| formula | space group | case | method | remark | result |
|---|---|---|---|---|---|
| CrWN2 | Cm | aluminum substituting for chromium (AlCr), substituted fraction x = 1/8 | PBEsol | - | D(E) averaged from about 0.4 eV below to about 0.4 eV above E_F 0.460 states/eV per atom; spin polarization near the Fermi level -4.79 %; total spin magnetic moment of the cell 2.863 μB; maximum local spin moment 2.034 μB |
| Ca4Ir(001) surface | I41/amd | 4.0 Å slab | PBEsol | - | D(E) averaged from about 0.4 eV below to about 0.4 eV above E_F 0.682 states/eV per atom |
| Sr4GaBi | C2/c | lead substituting for bismuth (PbBi), substituted fraction x = 1/4 | r2SCAN | - | D(E) averaged from about 0.4 eV below to about 0.4 eV above E_F 0.652 states/eV per atom |
| IrRhCuSi | F-43m | - | r²SCAN+SOC | doubtful: the average over energy may be far from the value at the Fermi level itself, and can even change the other way | D(E) averaged from about 0.4 eV below to about 0.4 eV above E_F 0.403 states/eV per atom |
| ZrMo3S7Te | P3m1 | - | rev-vdW-DF2 | - | D(E) averaged from about 0.4 eV below to about 0.4 eV above E_F 0.187 states/eV per atom |
| MoV3S8 | P1 | - | r²SCAN+D3(BJ) | - | D(E) averaged from about 0.4 eV below to about 0.4 eV above E_F 0.301 states/eV per atom; spin polarization near the Fermi level -24.26 %; maximum local spin moment 1.066 μB |
| B6N3P2As | P3m1 | neutral vacant arsenic site (VAs), 48-atom supercell | r2SCAN | - | D(E) averaged from about 0.4 eV below to about 0.4 eV above E_F 0.075 states/eV per atom |
| TiW | Pmmn | - | HSE06 | - | D(E) averaged from about 0.4 eV below to about 0.4 eV above E_F 0.833 states/eV per atom |